Q: What does our DFT code (LDA) give for the (111) diamond surface with 2/3 ML F and 1/3 ML H coverage at a strain of −1%?
A: The E_grafting is 0.631 eV per site, the ionisation potential is 6.68 eV and the surface electron affinity is 2.54 eV.

Task: estimate the PBE+U result for Au(100)|MgO|NiO|NiO at −1.5% strain.
Answer: work function W 4.14 eV, E_ord 71.5 meV, film stress × thickness -6.38 N/m and ideal work of adhesion 0.338 J/m^2

Task: estimate the TASK result for alpha-LiAlO2 (space group R-3m).
Answer: computed band-gap energy 9.1 eV

Task: estimate the PBE barriers and bonds in kinetic Monte Carlo result for Cu/Pd(100) (ε = −2%, T = 300 K, F = 0.02 ML/s).
Answer: log10 of the island density in cm⁻² 13.09 and uncovered seed fraction at 1 ML 1.01 %

Task: estimate the VASP (PBE) result for a 4-µm-thick 3C-AlGaN2 drift layer with a doping concentration of 1 × 10¹⁶ cm⁻³.
Answer: V_(BR) 857 V, log10 tunneling leakage at breakdown -5.63 A/cm², field strength for an electron impact ionisation rate of 10⁴ per cm 3.42 MV/cm, electron drift velocity at the breakdown field 1.03 10⁷ cm/s and threshold energy for hole-initiated impact ionization 3.81 eV

Q: What does r2SCAN meta-GGA give for lithium zinc chloride (space group Cmmm)?
A: The total magnetic moment per atom is 0.0 μ_B/atom.

Q: What does HSE06 hybrid DFT give for W3Se2Br2 (space group P-1)?
A: The computed band-gap energy is 2.2 eV.

Task: estimate the r2SCAN meta-GGA result for PtSr2H2 (space group P-3m1).
Answer: cell volume per atom 22 A^3/atom

Q: What does DFT (PBEsol) give for NiBaAs (space group Cmce)?
A: The crystallographic density D_x is 6.37 g/cm^3.

Q: What does HSE06 hybrid DFT give for Hf2N2S (space group Immm)?
A: The computed band-gap energy is 3.2 eV.

Task: estimate the VASP (PBEsol) with Borisov's relation result for Ag(1% Ge) with Σ5(310) grain boundaries and 200 nm grain size.
Answer: activation energy for Ag diffusion at the annealed coverage 0.419 eV and segregation energy (E_segr) -0.279 eV

Q: What does r2SCAN meta-GGA give for CuCa2 (space group I4/mmm)?
A: The E_f is 0.0 eV atom⁻¹.

Q: What does r2SCAN+rVV10 give for Bi2Ca4Te (space group I-42d)?
A: The E_f is -1.3 eV atom⁻¹.

Q: What does r2SCAN meta-GGA give for GaNiGe (space group F-43m)?
A: The E_f is -0.3 eV atom⁻¹.

Q: What does VASP (PBEsol with hybrid band edges) give for 10^18 cm⁻³ As-doped MgTe from growth at 600 °C and anion share 0.1?
A: The log₁₀ of the hole density in cm⁻³ is 5.282, the compensating charge density (log10 of the value in cm⁻³) is 18 and the supersaturation in energy terms is 0.404 eV.

Task: estimate the r2SCAN meta-GGA result for Na2BiF5 (space group Cm).
Answer: computed E_g (direct) 5.28 eV

Q: What does r2SCAN meta-GGA give for a (0001) slab of Ga4Te (space group P-3m1)?
A: The surface energy γ is 0.0 J/m^2.

Task: estimate the r2SCAN meta-GGA result for CsSrF3 (space group Pm-3m).
Answer: total magnetic moment per atom 0.0 μ_B/atom

Q: What does r2SCAN+rVV10 give for a (1 1 0) slab of PaTe (space group Pm-3m)?
A: The surface energy γ is 1.2 J/m^2.

Task: estimate the r2SCAN+rVV10 result for a (11-21) slab of barium zinc oxide (space group P3121) (remark: may be polar).
Answer: surface energy γ 1.1 J/m^2

Q: What does HSE06+D3 give for SnGeO3 (space group P212121)?
A: The computed E_g (direct) is 3.81 eV, the crystallographic density D_x is 4.75 g/cm^3 and the energy relative to competing phases is 152 meV atom⁻¹.

Q: What does HSE06 hybrid DFT give for Mg10Os4SiH24 (space group I4/m)?
A: The computed band-gap energy is 3.1 eV.

Q: What does r2SCAN meta-GGA give for Li2PtSb (space group F-43m)?
A: The cell volume per atom is 16 A^3/atom.

Task: estimate the r2SCAN meta-GGA result for Be2TbSi2 (space group I4/mmm).
Answer: cell volume per atom 15 A^3/atom